A niobium–silicon defect pair (Nb_Hf–Si_Hf) in monoclinic hafnium(IV) oxide (net magnetization 1 μB (q = 0), 2 μB (q = -1), metastable geometry for q = -1) was studied in HISS (remark: such values missed their lab check), where its relaxation energy in charge state 0, from the equilibrium geometry of charge state -1 equals 1.00 eV, its S (q = 0, from the q = -1 geometry) equals 17, its effective phonon energy at charge 0, 0/-1 configuration coordinate equals 54 meV, its relaxation energy in charge state -1, from the equilibrium geometry of charge state 0 equals 0.98 eV, its S (q = -1, from the q = 0 geometry) equals 17 and its effective phonon energy at charge -1, 0/-1 configuration coordinate equals 52 meV.
Within LAK on r2SCAN geometries, an In atom (bonded to 6 O at 2.14 to 2.29 Å) in indium zinc oxide (amorphous, 1 In per 1 Zn) (pristine structure from quench run 6) (remark: such values missed their lab check, which had only other elements; a learned potential made the glass) is found to have a ¹¹⁵In quadrupole coupling C_Q (eQV_zz/h) of -77 MHz.
HI(ad) → H(ad) + I(ad) on the Si-terminated NbSi2(10-12) slab pre-dosed with 7.8 F per nm² (slab area 1.53 × 10⁻¹⁴ cm² per cell) was studied in rev-vdW-DF2 (remark: this method missed its lab check on clean surfaces' barriers; the surface itself rearranges; the layer rearranges into a lower form than its reference; the layer has a lower arrangement that the search missed; the barrier may be too high, as the path starts above the reactants' lowest state; counts from the reactant's rearranged layer; the top may be too high, as its layer is in a higher form than the reactant's), where its forward activation barrier from the adsorbed reactant equals 0.77 eV.
Cu on Ge's site in diamond-cubic Ge (Fd-3m) (at the measured lattice, charge -2, spin 1/2, about Cs symmetry, nucleus: Ge with 4 Ge at 2.45 Å, 4.09 Å from the atom with the most spin, mean of 3 alike) was studied in PBEsol on HSE06 geometries (remark: probably depends on the cell's size; sensitive to the k-mesh), where its ∫(ρ↑ − ρ↓) dV over the atom's Voronoi cell equals 0.017 electrons.
the aqueous cleavage of the Si-N bond of Si(NHSiH3)(NH2)2-NH2 (a cluster model of silicon nitride) by H2F3⁻ (3 further explicit waters, etchant at 1 mol/L, associative path) was studied in B3LYP-D4/C-PCM (remark: this method missed its lab check; ωB97M-V's Si-N barriers are far below those from measured etch rates), where its Gibbs free energy at 25 °C of the upper point relative to the lower point (points taken from the ωB97M-V barrier) equals 19.7 kJ/mol.
Within HSE06, a complex of substitutional Sb_B and a neighboring H adatom in an isolated h-BN monolayer (remark: such sites, shapes and spins missed their lab check) is found to have a μ_spin, net, at charge +1 of 0.0 μB, a nearest-neighbour Sb–N distance in charge state +1 of 1.98 Å, a net atomic charge of Sb from Bader analysis, charge state +1 of 1.74 e, a nearest-neighbour H–N distance in charge state +1 of 1.02 Å, a net atomic charge of H from Bader analysis, charge state +1 of 0.44 e and a μ_spin, net, at charge 0 of 1 μB.
Within r2SCAN+rVV10, the etch step (*Cl)(*SbCl)GaCl2 → the surface without it + GaCl3(g) (GaCl3 leaving; once the site has reacted with 3 Cl2) on clean GaSb(110) (periodic surface cell, 1.58 nm² in area) (remark: it's only for a move to another site; other bonds change too; the saddle may be that of another motion) is found to have a zero-point correction to the activation barrier (from an intermediate) of -0.01 eV.
Within rev-vdW-DF2, CH3 adsorbed on Al-terminated RuAl(100) precovered with 2.5 acac per nm² (1.61 nm² cell, acac: acetylacetonate) (remark: this method missed its lab check on clean surfaces) is found to have an E_ad (negative = bound) of -2.31 eV.
An In atom (bonded to 6 O; 3.57 Å from the defect) at an O vacancy (charge +2; the missing O was bonded to 1 In and 2 Ga; nearest metals Ga at 1.9 Å, In at 2.0 Å, Ga at 2.2 Å, In at 2.9 Å and Ga at 3.6 Å) in non-crystalline In–Ga–Zn oxide with [In]:[Ga]:[Zn] = 2:3:1 was studied in r2SCAN (remark: not checked against measurements; a learned potential made the glass; includes a lasting rearrangement of the glass; without the cell's charged background, about 0.2 eV higher per unit of positive charge; with the core hole its sign may differ), where its initial-state In 1s core-level binding energy shift relative to the In average in the defect-free film equals 0.31 eV and its In 1s binding energy shift in the initial-state approximation, relative to the same atom without the defect equals 0.05 eV.
Within RPBE//rev-vdW-DF2, the elementary step CH2CH(CH2)O* + * → CH2CH(CH)O* + H* on Ir(100) (remark: not checked against measurements) is found to have a reaction energy for separately adsorbed reactants and products of 0.01 eV.
An aluminum–sodium defect pair (Al_Si–Na_i) in alpha-quartz silicon(IV) oxide (P3221) (charge +1, spin 1/2, about C1 symmetry, nucleus: Na with 6 O at 2.18 to 2.55 Å, part of the defect, 3.45 Å from the atom with the most spin) was studied in HSE06 (remark: HSE06, which gave the structure, may spread the hole too far; the isotropic part lacks core polarization), where its ²³Na isotropic hyperfine coupling constant equals -0.01 MHz and its axial component (A∥ − A_iso)/2 of the sodium-23 hyperfine tensor equals 0.36 MHz.
tantalum interfacial diffusion at the coincidence-lattice interface of Ru(0001) against Ti-terminated TiN(111) (16:13 supercell match, relative rotation 13.9°, with the strain (0.3% and 0.3%) applied to TiN) was studied in PBEsol (remark: the same calculation in r2SCAN missed its lab check; an idealized interface), where its segregation energy relative to the most stable site in bulk Ru (negative = favourable) equals -0.19 eV.
the gas-phase protolysis TiF4 + CH3CH2OH → Ti(CH3CH2O)F3 + HF was studied in ωB97X-D3(BJ), where its entropy of reaction at 298 K and 1 bar equals 4.3 J/(mol K) and its zero-point energy correction to the reaction enthalpy equals -6.8 kJ/mol.
Within binary-encounter-Bethe (BEB) theory on G0W0 levels//ωB97X-D3(BJ), gaseous SnCl2(PMe3) (name: dichloro(trimethylphosphine)tin) (remark: not checked against measurements) is found to have a total ionisation cross section σ_ion for 10 eV electrons of 0.426 Å², a total ionisation cross section σ_ion for 12 eV electrons of 1.91 Å², a total ionisation cross section σ_ion for 15 eV electrons of 5.24 Å², a total ionisation cross section σ_ion for 20 eV electrons of 11.3 Å², a total ionisation cross section σ_ion for 30 eV electrons of 19.2 Å² and a total ionisation cross section σ_ion for 50 eV electrons of 24.7 Å².
Within DD-PBE0 on HSE06 geometries, antisite silicon on the carbon sublattice in 3C-carborundum (3C polytype, charge +1, spin 1/2, about Cs symmetry, nucleus: Si with 4 Si at 2.16 to 2.24 Å, part of the defect and with the most spin) (remark: the isotropic part lacks core polarization) is found to have a Fermi-contact hyperfine coupling a for silicon-29 of -2.24 MHz and an anisotropic HF interaction constant b for ²⁹Si (defined by A∥ = a + 2b) of -40.1 MHz.
the breaking of the Ge-Si bond in a cluster model of SiGe, GeH2(OH)-SiH3, on reaction with NH2O⁻ in the aqueous phase (microsolvated by 3 extra waters, 1 mol/L etchant, associative route) was studied in ωB97M-V/SMD//B3LYP-D4 (remark: this method missed its lab check; ωB97M-V's barriers for Ge and SiGe are far above those from measured etch rates), where its gas-phase electronic contribution to the activation free energy at 25 °C equals -19.7 kJ/mol, its continuum solvation contribution to ΔG‡ at 25 °C equals 56.5 kJ/mol, its zero-point energy contribution to the Gibbs free energy of activation at 25 °C equals -4.9 kJ/mol, its thermal enthalpy part of the Gibbs energy barrier at 25 °C equals 1.4 kJ/mol and its entropy term (-TΔS) of the free energy barrier at 25 °C equals 47.8 kJ/mol.
Within r2SCAN, the recoil ejection of AlCl2 from the surface of initially bare Al(100), then modified (added Cl: 6.3 per nm²) (kick along the outward normal to the group AlCl2 as a whole, which has 2 Al-Cl bonds to the surface and whose Al lies 1.81 Å below the highest atom, 1.27 nm² cell at 0 K) (remark: this method missed its lab check on differences between elements' cohesive energies) is found to have an unrelaxed removal energy of neutral AlCl2 (all atoms fixed) of 3.13 eV.
Within PBEsol ΔSCF on r2SCAN+rVV10 geometries, an N atom (bonded to 2 C and Hf) of intact adsorbed Hf(NEtMe)4 on bare Mo(110) slab (θ = 0.65 nm⁻²) (remark: its lab check passed, but had no case like this; the hole is probably overscreened in this small cell; a charge-transfer final state, so the main line may lie higher) is found to have a BE(N 1s) relative to the Fermi edge with single-line experimental calibration of 398.30 eV.
An O atom (bonded to 3 In; 1.78 Å from the defect) at interstitial H (charge +1; as a hydroxyl; nearest metals In at 2.4 Å, In at 2.7 Å, In at 2.8 Å, In at 2.9 Å and In at 3.7 Å) in amorphous In2O3 was studied in HSE06 on r2SCAN geometries (remark: such values missed their lab check; a learned potential made the glass; the sign means little, as η is near 1), where its nuclear quadrupole coupling constant C_Q of ¹⁷O equals 3.52 MHz.
Within DD-r2SCAN + one-dimensional multiphonon theory with HSE06 coupling, a magnesium atom occupying a tin lattice site in rutile tin(IV) oxide (overall spin moment 3 μB when the defect charge is +1, 2 μB when it is 0) (remark: the same atoms are lower as another defect; the spin is unsure; from an extrapolated curve; other routes probably dominate; such values missed their lab check badly, and real capture can be far faster) is found to have a direct NMP electron capture cross section, 300 K, charge state +1 of 1.6e-22 cm².
Within r2SCAN, NiAl (Pm-3m) (in shear on (110) along [1-10], other stresses relaxed) is found to have a stiffness of the softest long-wavelength acoustic mode at a shear strain of 35% of 33.8 GPa and a stiffness of the softest long-wavelength acoustic mode at a shear strain of 45.5% of 0.2 GPa.
Sc on Al's site next to interstitial H in wurtzite AlN (P63mc) (net spin 0 μB at charge +1 and 1 μB at charge 0, in a metastable form at charge 0) was studied in HSE06 (remark: one charge is never the lowest (negative U); the carrier changes its orbital on the way; from an extrapolated curve; such barriers missed their lab check, and real ones can be far lower), where its classical electron-capture energy barrier from the crossing of the configuration-coordinate curves, initial charge +1 equals 0.01 eV.
Within LDA on r2SCAN+rVV10 geometries, a free-standing (101) film of 6 cation layers cut from tetragonal (P42/nmc) ZrO2 (indexed on a 3.6 × 3.6 × 5.2 Å cell, with 2 H2O taken up on each face per 45 Å² cell) (remark: not checked against measurements; sensitive to the arrangement of H) is found to have an unsigned vacuum potential jump ΔV_vac between opposite faces of 0.00 eV.
an arsenic vacancy with N added, close to the interface between Al2O3 and Ga-terminated GaAs(001) (GaAs side, 1.7 Å from interface 1, i.e. the upper (001) face of GaAs with cation termination meeting Al2O3) was studied in r2SCAN (remark: one site in one model; the defect moves or rebonds away from this site; includes a wider rearrangement of the stack; a lower state of another sort isn't counted; not checked against measurements), where its passivation reaction energy relative to N2 molecules, with the Fermi level at GaAs midgap (negative if exothermic) equals -0.83 eV and its passivation energy using NH3, liberating 3/2 H2, negative when exothermic, with E_F at gap centre of GaAs equals 0.16 eV.
Within B3LYP-D4/C-PCM, the third transition state in the aqueous cleavage of the Si-O bond of SiF3-OAl(OH)3⁻ (a cluster model of a silicate of Al) by OH⁻ (3 further explicit waters, etchant at 1 mol/L, associative path; at this point: 2 H transfers) (remark: continuum solvation is poor at so high a charge) is found to have a length of the Si–O bond to the leaving group of 1.785 Å and an imag. freq. (abs. value) of 879 cm⁻¹.
A ruthenium atom occupying a silicon lattice site in orthorhombic silicon carbodiimide nitride (Aea2) (chemical potentials referenced to the elemental phases) was studied in HSE06 (remark: a hybrid suits this metal reservoir poorly; not checked against measurements), where its defect formation energy at the valence band maximum (q = -3) equals 18.53 eV.
Within HSE06, a boron–oxygen defect pair (B_Si–O_N) in sinoite (disilicon dinitride oxide) (charge -1, spin 1/2, about C1 symmetry, nucleus: Si with 1 O at 1.64 Å, 3 N at 1.71 to 1.78 Å and 1 B at 2.27 Å, 2.27 Å from the atom with the most spin) (remark: this charge is never the stable one) is found to have a ∫(ρ↑ − ρ↓) dV over the atom's Voronoi cell of 0.113 electrons, a s contribution to the site's PAW-sphere spin magnetisation of 0.001 electrons, a local p-channel spin population (PAW-sphere projection) of 0.027 electrons and an atomic d spin population ρ_d (PAW sphere) of 0.027 electrons.
the gas-phase dissociative ionization e⁻ + VCp(OH) → V(OH)⁺ + Cp + 2 e⁻ was studied in PBE0-D3(BJ)//ωB97X-D3(BJ) (remark: not checked against measurements), where its thermochemical threshold at 0 K equals 11.36 eV.
oxygen vacancy (V_O) in amorphous indium gallium zinc oxide with In:Ga:Zn = 3:1:1 (30 electron-trapping sites sampled, Fermi level at the CBM) was studied in HSE06 (remark: a learned potential made the glass; not checked against measurements), where its fraction of sites with stable charge state +2 equals 83 % and its fraction of sites with stable charge state 0 equals 17 %.
Within r2SCAN, an In atom (neighbours O at 2.18, 2.20, 2.21, 2.26 and 2.47 Å; H at 1.78 Å; nearest metal Zn at 3.24 Å; 1.78 Å from the defect) at an O vacancy holding two H (charge 0; as two H on metals; the missing O was bonded to 1 In, 1 Ga and 1 Zn; nearest metals Zn at 2.1 Å, Ga at 2.2 Å, In at 2.6 Å, Ga at 2.8 Å and Zn at 3.1 Å) in amorphous In-Ga-Zn oxide (In:Ga:Zn = 1:4:1) (remark: not checked against measurements; a learned potential made the glass; with the core hole its sign may differ) is found to have an initial-state In 1s core-level binding energy shift relative to the In average in the defect-free film of -0.03 eV and an In 1s binding energy shift in the initial-state approximation, relative to the same atom without the defect of -0.32 eV.
the first intermediate in the aqueous cleavage of the Si-N bond of Si(NH2)2-NH in the ring Si(NH2)2NH(SiH2NH)3 (a cluster model of silicon nitride) by HF with H3O⁺ (3 further explicit waters, etchant at 1 mol/L, its parts already together, associative path; at this point: adduct) was studied in ωB97M-V/SMD//B3LYP-D4, where its Wiberg bond order between the central Si and the leaving N equals 0.81, its charge of the central Si in Knizia's intrinsic atomic orbital scheme equals 1.73 e, its intrinsic atomic orbital (IAO) charge of the departing nitrogen equals -1.17 e and its Wiberg bond index of the newly formed Si–O bond equals 0.44.
NbAl3 (I4/mmm) (D022 structure, in compression along [100], other stresses relaxed) was studied in RPBE (remark: past the first instability in r2SCAN), where its true compressive stress at 12% compression equals 20.8 GPa, its true compressive stress at 12.5% compression equals 20.6 GPa, its true compressive stress at 13% compression equals 19.8 GPa and its true compressive stress at 14% compression equals 16.2 GPa.